Computed values

Calculations on WMoNa4O8 in F-43m with r²SCAN+rVV10 yield an atomic volume of 13 Å³ per atom.

Calculations on Hf2TiS6 in C2/m with rev-vdW-DF2 (remark: doubtful) yield an electron effective mass m* of 0.65 m0.

Calculations on the N_C defect (site 1 of 2) in PbC2O4 in P-1 (site fraction 1/8) with DFT-LDA yield a net spin magnetic moment per cell of 1 μB and a largest local magnetic moment (spin contribution) of 0.331 μB.

With HSE06@PBE, we obtain for NbNO (110) in I41md (7.0 Å thick film) a valence band maximum below the vacuum level of 7.1 eV.

Calculations on the (100) surface of W4Re in C2/m (12.9 Å film) with GGA-PBE yield a specific surface energy of 3.5 J m⁻².

Calculations on In3P2As (100) in Imm2 (8.4 Å thick film) with r²SCAN+D4 (remark: doubtful: it includes the strain energy of another functional's geometry) yield a specific surface energy of 0.7 J m⁻².

With GGA-PBE, we obtain for MgO in Fm-3m a ⟨ε_∞⟩ of 3.164, a n_avg (long-wavelength limit, mean over directions) of 1.779 and a n_e − n_o of 0.000. In experiments on it, the electronic permittivity is 2.95 (square of refractive index) and the refractive index is 1.737 (periclase, single crystal, at 589 nm, synthetic).

With GGA-PBEsol, we obtain for the V_Se (q = 0) defect (next to 3 Sb) in a sheet of InSbSe3 (35-atom supercell) (remark: doubtful) an electron affinity χ of 5.2 eV.

With GGA-PBE, we obtain for Se substituting for Cl (site 2 of 3) in K4NaCl5 in R-3m (1 in 15) a lattice parameter along the a axis of 4.410 Å, a c-axis length of 55.03 Å, a mean distance between the dopant and its 6 nearest neighbours of 3.295 Å and a volumetric strain based on volume per atom of 1.495 %.

With DFT-LDA, we obtain for Ag in R-3m a N(E) within ~0.4 eV of E_F of 0.277 states/eV per atom.

With LDA+U, we obtain for MoO2 (001) in Fd-3m (8.1 Å thick film) an electron affinity χ of 4.3 eV.

Calculations on the (10-10) surface of LiCl in P63mc (13.6 Å film) with GGA-PBE yield an electron affinity χ of 1.7 eV.

With GGA-PBEsol, we obtain for Zn2SnGeO6 in C2/m an atomic volume of 11 Å³ per atom.

With r²SCAN, we obtain for cubic AlAs (110) (4.1 Å thick film) (remark: doubtful: it includes the strain energy of another functional's geometry) a specific surface energy of 0.7 J m⁻².

With optB88-vdW, we obtain for the H_i (q = 0) defect in Sn2Pb5S4Se3 in C2 (28-atom supercell, elemental reference states) (remark: doubtful: it includes the strain energy of another functional's geometry) a formation energy E_f of 1.8 eV.

With PET-MAD-S 1.6 (machine-learned potential), we obtain for PdCs2C2 (11-20) in P-3m1 (8.6 Å thick film) a specific surface energy of 0.3 J m⁻².